Simulation summary

Calculations on Ba2Cu2STe2 in C2/m, no. 12 with PBEsol yield a B_0 of 46 GPa.
With r2SCAN, we obtain for NbPd2 in Immm, no. 71 a B_0 of 213 GPa.